Calculated properties

We ran optB86b-vdW on r2SCAN geometries on Ta migration by the vacancy mechanism in Ni2Al3 (P-3m1) (on Ni's site, paired with a vacancy of Ni) (remark: the same calculation in r2SCAN missed its lab check; may not be converged with the cell's size; an upper bound) and found that its activation energy of diffusion at a fixed vacancy concentration is 0.87 eV.
When an ordered monolayer of the silanetriol C8H20O3Si (O-H* + R-Si(OH)3 → O-Si(OH)2R* + H2O, R = octyl) on hydroxylated rutile SnO2(110), with 4.7 terminal OH and 4.7 bridging OH per nm² is calculated with r2SCAN+rVV10 on rev-vdW-DF2 geometries (remark: not checked against measurements; sensitive to the slab's thickness; the silanes aren't cross-linked; a small difference, which magnifies errors), the reaction energy per added molecule (on going from 3.11 to 4.66 per nm², negative if favourable) is -0.4 eV.
When interstitial O near the a-Al<sub>2</sub>O<sub>3</sub>/a-InGaZnO<sub>4</sub> interface (distance to interface 1 = 4.4 Å, in a-InGaZnO<sub>4</sub>, CN(O) = 2 at q = +2, CN(Ga) = 2 and CN(Zn) = 1 at q = -2) is calculated with TASK (remark: one site in one model; a metastable level in HSE06; the glass itself may hold the carrier; includes a wider rearrangement of the stack; the defect moves or rebonds away from this site; not converged with the cell's size; the same calculation in HSE06 missed its lab check), the transition level above valence band of amorphous InGaZnO4 (-1/-2) is 0.68 eV.
We ran PBEsol on r2SCAN geometries on Ir substituting for B (Ir<sub>B</sub>) in ZrB<sub>2</sub> (P6/mmm) (chemical-potential range limited by precipitation of the pure elements or by vacancies forming spontaneously, without other compounds as competing phases) (remark: not checked against measurements; may not be converged with the cell's size) and found that its solution energy (Zr-rich, Ir from bulk Ir) is 3.10 eV and its solution energy (B-rich, Ir from bulk Ir) is 4.72 eV.
When the 14 Zn atoms in amorphous In-Ga-Zn oxide (In:Ga:Zn = 3:1:1) (defect-free, quenched sample 5) is calculated with r2SCAN meta-GGA (remark: such values missed their lab check; a learned potential made the glass), the mean size of the quadrupole coupling C_Q of ⁶⁷Zn (over all) is 24.7 MHz and the mean size of the quadrupole coupling C_Q of ⁶⁷Zn (over the 12 bonded to 4 O) is 20.2 MHz.
When gaseous WH2(CH3C(O)O)Cp is calculated with PW6B95-D3(BJ)//ωB97X-D3(BJ), the energy of the triplet relative to the singlet is 32.0 kJ/mol.
When N substituting for O (N<sub>O</sub>) in cubic Sc<sub>2</sub>O<sub>3</sub> (net magnetization 2 μB (q = +3), 1 μB (q = +2)) is calculated with DD-r2SCAN (remark: one charge is never the lowest (negative U)), the mass-weighted displacement ΔQ between the charge states (+3/+2) is 1.86 amu^½ Å and the largest displacement of an atom between the charge states (+3/+2) is 0.16 Å.
When gaseous chd (name: 1,3-cyclohexadiene) is calculated with binary-encounter-Bethe (BEB) theory on G0W0 levels//ωB97X-D3(BJ) (remark: this method missed its lab check), the peak total electron-impact ionization cross section is 15.4 Å².
We ran r2SCAN meta-GGA on an O atom (bonded to 4 Zn; 3.77 Å from the defect) at interstitial H (charge +1; as a hydroxyl; nearest metals Zn at 2.4 Å, Zn at 2.5 Å, Zn at 2.5 Å, Zn at 2.6 Å and In at 2.7 Å) in amorphous In-Zn oxide (In:Zn = 1:5) (remark: not checked against measurements; a learned potential made the glass; without the cell's charged background, about 0.2 eV higher per unit of positive charge; with the core hole its sign may differ) and found that its initial-state O 1s binding-energy shift (relative to its element's mean in the defect-free film) is 0.32 eV and its initial-state O 1s binding-energy shift (relative to the same atom without the defect) is -0.10 eV.
When an ordered monolayer of the thiol C18H38S (R-SH → RS* + ½ H2, R = octadecyl) on clean Co(0001) single-crystal surface (Γ = 5.44 molecules nm⁻², 2/cell) is calculated with r2SCAN+rVV10 on rev-vdW-DF2 geometries (remark: not checked against measurements), the reaction energy per molecule (from the uncoated surface and the gas, negative if favourable) is -3.17 eV and the work function of the uncoated surface is 5.12 eV.
When Al substituting for Zr neighboring N substituting for O (Al<sub>Zr</sub>–N<sub>O</sub>) in HfZrO<sub>4</sub> (Pc) (polar orthorhombic phase, Hf and Zr in alternate (001) planes, charge +3, at a 3-fold site of O, C1 symmetry, local vibrational mode: the highest of 2) is calculated with PBEsol at r2SCAN's lattice (remark: its lab check passed, but had no case like this), the harmonic wavenumber is 1137 cm-1.
We ran r2SCAN ΔSCF on S substituting for O neighboring a Cu interstitial defect (S<sub>O</sub>–Cu<sub>i</sub>) in monoclinic HfO<sub>2</sub> (P2<sub>1</sub>/c) (charge +1, on the O site with 3 Hf at 2.04 to 2.14 Å, atom: Cu with 4 O at 1.99 to 2.56 Å, 1 S at 2.20 Å and 3 Hf at 2.60 to 2.78 Å, part of the defect) (remark: such values missed their lab check, which had only other elements) and found that its core-level Cu 2p binding-energy shift (relative to Cu on Hf's site at charge -3) is 3.33 eV, its initial-state part of the Cu 2p shift (relative to Cu on Hf's site at charge -3) is 3.75 eV and its final-state (screening) part of the Cu 2p shift (relative to Cu on Hf's site at charge -3) is -0.42 eV.
When the Si-H cleavage reaction between the OH⁻ anion and SiGe in aqueous media (cluster model: SiH(GeH<sub>3</sub>)(OH)-H) (associative alternative to the lowest reaction path identified, at 1 M etchant with 3 more explicit waters) is calculated with ωB97M-V/SMD//B3LYP-D4 (remark: this method missed its lab check), the Gibbs energy barrier at 25 °C (largest rise from the reactants or any minimum reached first) is 58.7 kJ/mol.
When SiH<sub>3</sub>Cl on EtCp-covered Ni/Si-terminated NiSi(111) (1.9 EtCp per nm²) (simulation cell of 1.54 nm² in the surface plane) is calculated with optB88-vdW//rev-vdW-DF2 (remark: the same calculation in rev-vdW-DF2 missed its lab check on clean surfaces; an adsorbed state may be short-lived), the adsorption energy (negative if bound) is -0.49 eV.
We ran RPBE on rescaled rev-vdW-DF2 geometries on an atomic H overlayer on stepped Rh(211) (9.9 hydrogen atoms per square nanometer) (remark: the same calculation in rev-vdW-DF2 missed its lab check on pure metals) and found that its mean adsorption energy per H atom (H taken from gaseous ½ H2, negative if exothermic) is -0.37 eV.
We ran HSE06 on r2SCAN geometries on an O atom (bonded to 4 In at 2.16 to 2.39 Å) in amorphous In-Zn mixed oxide with a molar In-to-Zn ratio of 5:1 (melt-quench model no. 4, without defects) (remark: such values missed their lab check; a learned potential made the glass) and found that its quadrupole coupling C_Q of ¹⁷O is 2.96 MHz.
We ran r2SCAN meta-GGA on polar orthorhombic (Pca21) ZrO2 with Ti on 12.5% of the cation sites ((001) film at -2% biaxial strain, one quasi-random Zr28Ti4O64 cell, uniform polarization reversal with oxygen crossing the cation planes, through Pbcm) (remark: not checked against measurements) and found that its switching barrier is 95.2 meV per formula unit, its energy of the reversed state relative to the start, with the dopants left in place is -0.1 meV per formula unit and its spontaneous polarization (half the charge switched along c) is 66.9 μC/cm².
We ran transition-state theory with Eckart tunneling on PBE0-D3(BJ)//ωB97X-D3(BJ) on the gas-phase ligand-exchange reaction SiF<sub>4</sub> + BCl<sub>3</sub> → SiClF<sub>3</sub> + BCl<sub>2</sub>F (remark: not checked against measurements) and found that its log10 of the rate constant in cm³ molecule⁻¹ s⁻¹ (100 °C, high-pressure limit) is -29.9, its log10 of the rate constant in cm³ molecule⁻¹ s⁻¹ (200 °C, high-pressure limit) is -26.6, its log10 of the rate constant in cm³ molecule⁻¹ s⁻¹ (300 °C, high-pressure limit) is -24.3 and its log10 of the rate constant in cm³ molecule⁻¹ s⁻¹ (400 °C, high-pressure limit) is -22.7.
We ran HSE06 hybrid DFT on Pt substituting for Ge (Pt<sub>Ge</sub>) in orthorhombic GeSe (remark: a further charge may be stable) and found that its highest stable charge is 0.00 e and its lowest stable charge is -2 e.
When Al substituting for Si neighboring C substituting for Si (Al<sub>Si</sub>–C<sub>Si</sub>) in beta-Si<sub>3</sub>N<sub>4</sub> (lowest-energy structure taken separately for each charge) is calculated with HSE06 hybrid DFT (remark: the supercell may bias an open shell's anisotropy; not checked against measurements), the slope of the formation energy with tensile biaxial strain in the (001) plane (charge 0) is -146 meV/%, the slope of the formation energy with tensile strain under uniaxial stress along [100] (charge 0, minimum over orientations) is -115 meV/% and the slope of the formation energy with tensile strain under uniaxial stress along [100] (charge 0, maximum over orientations) is 64 meV/%.
When the etch reaction ZrF4(s) + 2 Hacnac(g) → ZrF2(acnac)2(g) + 2 HF(g) (acnac = 4-iminopent-2-en-2-olate) of periodic bulk crystal of ZrF<sub>4</sub> (C2/c) is calculated with ωB97M-V//r2SCAN+rVV10 (remark: only r2SCAN+rVV10 has a lab check's verdict), the overall reaction energy per atom removed is 2.43 eV.
We ran HSE06 hybrid DFT on Ba substituting for Ga (Ba<sub>Ga</sub>) in zinc-blende GaP (remark: not checked against measurements) and found that its emission width at 300 K (electron capture at charge 0) is 0.31 eV.
We ran rev-vdW-DF2 on r2SCAN+rVV10 geometries on one CH4 molecule in GeS<sub>2</sub> with an amorphous structure (at the bottleneck in one periodic cell, closest contact 2.69 Å between H of the gas and S of the glass, opening centred 2.02 Å from the nearest atom of the undisturbed structure) (remark: not checked against measurements; a learned potential made the glass; the top is approximate, as no saddle converged) and found that its barrier to permeation (highest point of the easiest path through the glass, relative to the free gas) is 0.61 eV and its barrier to diffusion (highest point of the easiest path through the glass, relative to the lowest site) is 0.71 eV.
We ran HSE06 + transition-state theory with r2SCAN prefactors on interstitial H in amorphous In-Sn-Zn oxide (In:Sn:Zn = 4:1:1) (150-atom sample no. 4) (remark: a learned potential made the glass; the activation energy is too high, to judge by measurements on In-Ga-Zn oxides) and found that its activation energy of the defect's diffusivity (charge +1, 100 to 400 °C) is 1.18 eV and its log10 of the diffusivity's Arrhenius prefactor in cm²/s (charge +1, 100 to 400 °C) is -1.2.
We ran r2SCAN+rVV10 on the reaction AlCl3(PEt3)* + 3 H* (on O) → Al vacancy holding 3 H + AlCl3(PEt3)(g) at a top Al atom (originally bonded to 3 O) on bare (0001) face of alpha-phase Al<sub>2</sub>O<sub>3</sub> (lateral cell area of 1.37 nm²) (remark: not checked against measurements; a state may be metastable) and found that its desorption energy of the etch product is 2.91 eV.
When an O atom (bonded to 2 In and 2 Zn at 1.96 to 2.25 Å) in a-InGaZnO (In:Ga:Zn = 2:1:2) (melt-quench model no. 7, without defects) is calculated with HSE06 on r2SCAN geometries (remark: such values missed their lab check; a learned potential made the glass), the quadrupole coupling C_Q of ¹⁷O is 1.49 MHz.
We ran HSE06 on r2SCAN geometries on an O atom (bonded to 1 In, 2 Ga and 1 Zn at 1.84 to 2.33 Å) in amorphous In-Ga-Zn oxide (In:Ga:Zn = 1:2:1) (defect-free, quenched sample 8) (remark: such values missed their lab check; a learned potential made the glass) and found that its quadrupole coupling C_Q of ¹⁷O is -3.65 MHz.
When MoSSe bilayer on the AbA BcB-to-AbA CaC sliding path, upper layer S-Mo-Se and lower layer Se-Mo-S (bottom to top) (-4% in-plane biaxial strain, sites labeled bottom to top, uppercase for anions and lowercase for cations) is calculated with DFT-LDA (remark: not checked against measurements), the lattice constant (fixed at the lone layer's with this strain) is 3.054 Å, the change in the electrostatic potential step (vacuum above minus below) is 168.6 mV, the switchable 2D polarization (half the magnitude of the change in the vertical dipole per area) is 0.746 pC/m, the sliding barrier is 17.93 meV per unit cell, the sliding barrier per area is 2.220 meV/Å² and the peak interlayer shear stress is 645 MPa.
We ran one-shot HSE06 on r2SCAN+rVV10 orbitals and geometries on a free-standing (001) slab of monoclinic (P21/c) HfO<sub>2</sub> with 6 cation layers (2×1 surface cell, unpassivated surfaces, 1 La_Hf and 1 F_O co-doping per 53 Å² supercell, dopants in the central layers of the slab) (remark: not checked against measurements) and found that its solution energy (taking up hexagonal La2O3 and HF and giving off monoclinic HfO2 and H2O) is 0.190 eV per La.
We ran DFT-LDA on P21/c Hf<sub>0.5</sub>Zr<sub>0.5</sub>O<sub>2</sub> with 3.12% of the cations replaced by Ge and 3.12% by Ce (relaxed lattice parameters and positions (zero stress), one Hf<sub>15</sub>Zr<sub>15</sub>GeCeO<sub>64</sub> SQS, no configurational averaging) and found that its mean static permittivity (at fixed strain) is 18.9, its lowest principal static permittivity (at fixed strain) is 15.7, its middle principal static permittivity (at fixed strain) is 19.4 and its highest principal static permittivity (at fixed strain) is 21.7.
When Ir diffusion via vacancies in Nb<sub>4</sub>N<sub>3</sub> (I4/mmm) (substitutional on the Nb site, paired with V_Nb) is calculated with optB86b-vdW on r2SCAN geometries (remark: not checked against measurements; the host rearranges differently round the pair and the lone vacancy), the solute-vacancy binding energy (positive if they attract) is 0.68 eV.
We ran DD-r2SCAN on Al substituting for Ge neighboring Ga substituting for Ge (Al<sub>Ge</sub>–Ga<sub>Ge</sub>) in rutile GeO<sub>2</sub> (P4<sub>2</sub>/mnm) (lowest-energy structure taken separately for each charge) (remark: the pair may not be bound; not checked against measurements) and found that its lowest principal value of the elastic dipole (positive if it expands the crystal) (charge -2, Fermi level at the valence band top) is 5.9 eV, its middle principal value of the elastic dipole (positive if it expands the crystal) (charge -2, Fermi level at the valence band top) is 6.6 eV and its highest principal value of the elastic dipole (positive if it expands the crystal) (charge -2, Fermi level at the valence band top) is 7.5 eV.